CuGe2As3 (Imm2)
functional: PET-OMAD-S (machine-learned potential)
remark: without LO-TO splitting
top zone-centre optical mode: 272 cm-1

MgTl$_{2}$SiSe$_{4}$ (I-42m)
functional: AM05
remark: without LO-TO splitting
top zone-centre optical mode: 410 cm-1